Computed values

| Crystal | Space group | Functional | CIE 1976 lightness | Redness (a*) | CIE b* | Metric chroma C*ab |
|---|---|---|---|---|---|---|
| Sr₂LaN₂ (strontium lanthanum nitride) | R3̄m | r²SCAN+rVV10 | 56 | -2 | -1 | 2 |
| AuZn2 | Cmcm | r²SCAN | 85 | 3 | 2 | 3 |
| Y-Rh-Ga compound YRh₂Ga | P4/mmm | r²SCAN | 79 | -6 | 2 | 7 |
| NiRh6Pt | P4/mmm | r²SCAN | 91 | -1 | 4 | 4 |
| Y-Zn-Sn compound YZn₂Sn | P4/mmm | r²SCAN | 85 | -1 | -2 | 2 |
| Ag5Au4In | C2/m | r²SCAN | 90 | 2 | 11 | 12 |
| LaBi₂Sb₂ (lanthanum bismuth antimonide) | Cmcm | r²SCAN+rVV10 | 81 | 0.00 | 1 | 1 |
| Y2CuSn | Amm2 | r²SCAN | 75 | -1 | 15 | 15 |
| Sc-Mo-Ag compound Sc₂MoAg | P4/mmm | r²SCAN | 77 | 3 | 2 | 3 |
| La₂SbSe₅ | Pbam | r²SCAN+rVV10 | 69 | -3 | 4 | 5 |
| Y₃Mg₃RhPdCu | P6̄ | r²SCAN | 81 | 0.00 | 4 | 4 |
| MgHfZr₂N (magnesium hafnium zirconium nitride) | P4/mmm | r²SCAN | 75 | 0.00 | -2 | 2 |
| cubic barium ruthenate | - | r²SCAN | 44 | 0.00 | -20 | 20 |
| Zr-Ni-Ir compound ZrNi₂Ir | P4/mmm | r²SCAN | 83 | -1 | -3 | 3 |
| Au-Zn-Sn compound Au₅ZnSn | P4/mmm | r²SCAN | 91 | -2 | 8 | 8 |
| Zr-Mo-Zn compound Zr₂MoZn | P4/mmm | r²SCAN | 75 | 2 | -3 | 4 |